DFT results

[r2SCAN, from the Fermi surface] Hf3Zr2C2 [P21/m]: mean plasma energy ħω_p = 2.43 eV
[DFT (r2SCAN)] intermetallic SrAu2Sn2 [No. 139] (remark: with spin-orbit coupling): energy above the convex hull of competing phases = 48 meV atom⁻¹
[phonons at Γ and the response to a field (r2SCAN+U)] Cu2GeO3 [Cmc21], temperature: 600, bands: hse06, carriers: holes, doping: 19: ε_static as supplied to AMSET = 6.7, effective polar phonon energy = 41 meV
[DFT (r2SCAN)] Li6MgU2O7N2 [No. 12]: maximum phonon frequency ω_max at the Gamma point (no NAC) = 711 cm^-1, strongest IR peak intensity normalized to the sum of all IR intensities = 41 %, maximum IR mode intensity = 8527 km/mol per formula unit, total IR intensity per unit volume = 113.38 km/mol per Å³, position of the strongest IR band = 511 cm^-1
[r2SCAN+rVV10] CsHg3Cd3GeAs3Se12 [No. 146]: compression modulus = 27 GPa
[r2SCAN+rVV10] rubidium copper niobium telluride Rb2CuNbTe4 [No. 70], temperature: 300: r2SCAN BTE lattice thermal conductivity along c at 300 K = 0.27 W/mK
[r2SCANh] lithium niobium tungsten oxide Li5Nb5WO18 [No. 1]: formation energy per atom = -2.69 eV per atom
[hybrid DFT (HSE06)] indium aluminum nitride InAl4N5 [No. 9]: mean atomic volume = 11.2 Å^3/atom
[r2SCAN+rVV10] lithium mercury telluride Li2HgTe2 [No. 43], (010) surface plane: E_surf = 0.25 J/m2
[phonons at Γ and the response to a field (r2SCAN)] stannite-type Ag2ZnSnS4: ε_static as supplied to AMSET = 9.8, effective polar phonon energy = 34 meV
[DFT (PBEsol)] yttrium platinum oxide Y2PtO5 [No. 12], (20-1) surface plane: E_surf = 1.29 J/m2
[Boltzmann equation in PET-MAD, on a structure that the potential relaxed and DFT didn't] LiGaGe2N4 [No. 121], temperature: 300: orientationally averaged κph at T = 300 K from the BTE with MLIP force constants = 72.73 W/mK, phonon thermal conductivity in the direction of highest conductivity at 300 K from Boltzmann transport calculations with an ML potential = 74.41 W/mK, lowest principal lattice thermal conductivity (LTC) at 300 K from a phonon BTE calculation with a machine learning potential (MLP) = 69.38 W/mK, lattice thermal conductivity anisotropy ratio κ_max/κ_min at 300 K (BTE, machine-learned potential) = 1.07, direction-averaged LTC in the isotopically pure limit at 300 K (MLP-based phonon BTE) = 82.60 W/mK, MLIP-BTE average phonon linewidth normalized by frequency at 300 K = 0.32 %
[r2SCAN+rVV10] Sr3GeO [Pnma], (100) surface: E_surf = 0.75 J/m2
[DFT (r2SCAN)] Sc3MgZr4CrTc15 [P3m1]: formation energy per atom = -0.28 eV per atom
[DFT (PBEsol)] Rh7Ag2In8 [I4/mmm]: computed energy gap = 0.00 eV
[r2SCAN+rVV10] aluminum hafnium selenide AlHf4Se8 [No. 216]: formation energy per atom = -1.38 eV per atom
[r2SCAN+rVV10] rubidium indium gallium telluride Rb2InGaTe4 [No. 121]: shear modulus = 13 GPa, elastic modulus = 33 GPa
[Boltzmann equation in PET-MAD, on a structure that the potential relaxed and DFT didn't] rubidium cadmium vanadium sulfide Rb6Cd3V4S16 [No. 220], temperature: 300: relative weight of the Wigner coherence term in κ_lat at 300 K (BTE with an ML interatomic potential) = 46.15 %, relative weight of the four-phonon channel in the scattering of phonons that carry heat, from MLIP-based Boltzmann transport at 300 K = 23.0 %, phonon mean free path at 50% cumulative lattice thermal conductivity at 300 K (BTE, machine-learning potential) = 19.0 nm, MLIP lattice thermal conductivity in the a direction at 300 K from the phonon BTE = 0.39 W/mK, lattice thermal conductivity along the b axis at 300 K from the Boltzmann transport equation with a machine-learning potential = 0.39 W/mK, c-axis lattice thermal conductivity at 300 K from the Boltzmann transport equation with a machine-learned potential = 0.39 W/mK
[r2SCANh] Bi2BeO4 [Fddd]: computed energy gap = 2.63 eV
[r2SCAN+rVV10] Rb2SnTe4 [Pnma], temperature: 300: r2SCAN BTE lattice thermal conductivity along c at 300 K = 0.30 W/mK
[G₀W₀@r2SCAN] intermetallic Mo2Ru [No. 139], start: r²SCAN: G0W0 quasiparticle lifetime of electrons 2 eV above the Fermi level = 4.6 fs, electron IMFP at 2 eV (G0W0) = 1.7 nm, G0W0 hole lifetime at 2 eV = 7.4 fs, hole λ_inel (2 eV, G₀W₀) = 3.7 nm, electron IMFP at 5 eV (G0W0) = 1.5 nm
[hybrid DFT (HSE06)] (NO)(PF6) [No. 146]: computed smallest valence-to-conduction band separation at the same k-point = 4.32 eV
[HSEsol] ruthenium silicide RuSi [No. 216]: formation energy per atom = 0.27 eV per atom [lab value: RuSi (phase not stated): formation enthalpy -67 kJ/mol (298 K)]
[G₀W₀@r2SCAN] Zn2SiAs3 [No. 44], start: r²SCAN: G0W0 quasiparticle lifetime of electrons 2 eV above the Fermi level = 21.9 fs, electron IMFP at 2 eV (G0W0) = 9.5 nm, G0W0 hole lifetime at 2 eV = 3.3 fs, hole λ_inel (2 eV, G₀W₀) = 1.4 nm, electron IMFP at 5 eV (G0W0) = 2.0 nm
[r2SCAN's bands fitted to HSE06's (with spin-orbit coupling)] Te8S [No. 5], temperature: 300, bands: hse06, carriers: holes, doping: 19: energy gap Eg of the band structure used, at the HSE06+SOC level = 0.63 eV
[hybrid DFT (HSE06)] sodium nickel hafnium oxide Na2NiHfO4 [No. 15]: highest zone-centre vibrational wavenumber from HSE06, excluding the LO shift = 659 cm^-1, HSE06 Raman efficiency of the most intense line above 50 cm⁻¹ = 41.5 10⁻⁹ per cm and steradian, HSE06 Raman efficiency summed over all non-longitudinal modes above 50 cm⁻¹ = 107.1 10⁻⁹ per cm and steradian, fraction of the total integrated Raman intensity in the strongest peak (HSE06) = 39 %, position of the strongest Raman peak (HSE06) = 644 cm^-1
[r2SCAN+rVV10] Sc3SiB5 [No. 38]: formation energy per atom = -0.84 eV per atom
[r2SCAN+rVV10] Cs6Rb2Pd [Fm-3m]: a-axis plasma frequency = 1.69 eV, intraband plasma frequency for b-axis polarisation = 1.69 eV, unscreened plasma frequency along c = 1.69 eV, ħω_p (largest principal component) = 1.69 eV
[DFT (PBEsol)] intermetallic RhPtAl2 [No. 225]: mean atomic volume = 13.7 Å^3/atom
[DFT (r2SCAN)] calcium magnesium titanium oxide CaMg3Ti4O12 [No. 146]: ρ = 3.86 g/cm3, energy above the convex hull of competing phases = 23 meV atom⁻¹, atomisation energy per atom = 6.27 eV per atom
[DFT (r2SCAN)] CaDy2Ta2WN6 [No. 20], (310) surface plane: E_surf = 2.07 J/m2
[DFT (r2SCAN)] RuAsTe [No. 14]: mean atomic volume = 19.9 Å^3/atom